1. gaseous WClBr2, name: dibromochlorotungsten: ωB97M-V//ωB97X-D3(BJ) (remark: not checked against measurements; a ground state's spin is unsure) adiabatic ionization energy 8.15 eV
2. gaseous CuCp(NMe3), name: (cyclopentadienyl)(trimethylamine)copper: ωB97M-V//ωB97X-D3(BJ) (remark: not checked against measurements) adiabatic ionization energy 6.68 eV
3. gaseous Mo(iPr)F5, name: pentafluoro(isopropyl)molybdenum: r2SCAN-D4//ωB97X-D3(BJ) (remark: not checked against measurements; DFT may falsely share the charge between the ion's pieces) adiabatic ionization energy (cation is a weakly bound complex of fragments) 8.13 eV
4. gaseous IrMeCl2, name: dichloro(methyl)iridium: PBE0-D3(BJ)//ωB97X-D3(BJ) (remark: not checked against measurements; a ground state's spin is unsure) adiabatic ionization energy 9.18 eV
5. gaseous CH3OCF2: ωB97M-V//ωB97X-D3(BJ) (remark: not checked against measurements) adiabatic ionization energy 7.11 eV
6. gaseous AlMe(nBu), name: butyl(methyl)aluminium: r2SCAN-D4//ωB97X-D3(BJ) adiabatic ionization energy 5.71 eV
7. gaseous VBr, name: vanadium monobromide: B2GP-PLYP-D3(BJ)//ωB97X-D3(BJ) (remark: not checked against measurements) adiabatic ionization energy 7.32 eV, vertical electron affinity 1.12 eV
8. gaseous Ru(iPrCp)2, name: bis(isopropylcyclopentadienyl)ruthenium: ωB97M-V//ωB97X-D3(BJ) (remark: not checked against measurements) adiabatic ionization energy 6.87 eV